Simulation summary

Q: What does PBE+D3(BJ) give for S3 Se5 Sn4 in P3m1, no. 156 (on the lattice of Mo4S3Se5)?
A: The mean nearest-neighbour (NN) spacing is 2.650 angstrom and the average Sn-site bond length (6 nearest neighbors) is 2.722 angstrom.

Q: What does DFT (PBE) give for Ag6 Bi1 Sb1 Se6 in R3, no. 146 (+4.5% shear strain between [11-20] and [1-100])?
A: The mean nearest-neighbour (NN) spacing is 2.617 angstrom, the shortest Ag–X distance (X in the first shell) is 2.586 angstrom and the first-shell Ag bond distance (max.) is 3.522 angstrom.

Q: What does DFT (PBE) give for Bi1 O3 Ru1 in R3c, no. 161 (-3.6% biaxial strain in the (0001) plane, other dimensions held)?
A: The mean nearest-neighbour (NN) spacing is 2.071 angstrom, the shortest Ru–X distance (X in the first shell) is 2.013 angstrom and the first-shell Ru bond distance (max.) is 2.021 angstrom.

Q: What does DFT (PBEsol) give for Cl1 In4 La3 in I4/mcm, no. 140 (-4.5% biaxial strain in the (100) plane, other dimensions held)?
A: The mean nearest-neighbour (NN) spacing is 2.858 angstrom, the shortest Cl–X distance (X in the first shell) is 2.779 angstrom and the first-shell Cl bond distance (max.) is 3.265 angstrom.

Task: estimate the DFT (PBEsol) result for Mn1 Sc1 V1 Zr1 in Pmmm, no. 47 (+2.25% shear strain between [100] and [010]) (remark: not the ground state).
Answer: mean nearest-neighbour (NN) spacing 2.742 angstrom, shortest Mn–X distance (X in the first shell) 2.742 angstrom and first-shell Mn bond distance (max.) 2.829 angstrom

Q: What does DFT (PBE) give for Au1 Zn3 in Pm3̄m, no. 221 (on the lattice of AuCu3)?
A: The mean nearest-neighbour (NN) spacing is 2.674 angstrom and the average Zn-site bond length (12 nearest neighbors) is 2.674 angstrom.

Q: What does DFT (PBEsol) give for Nb2 O10 Zr3 in C2/m, no. 12 (-2.4% uniaxial strain along [100], other dimensions held)?
A: The mean nearest-neighbour (NN) spacing is 2.128 angstrom, the shortest O–X distance (X in the first shell) is 2.103 angstrom and the first-shell O bond distance (max.) is 2.552 angstrom.

Q: What does DFT-LDA give for a sheet of Sn2SeS (on the lattice of Ge2SeS)?
A: The mean nearest-neighbour (NN) spacing is 2.630 angstrom, the separation of the outermost nuclei along the surface normal is 3.451 angstrom and the average Sn-site bond length (5 nearest neighbors) is 2.799 angstrom.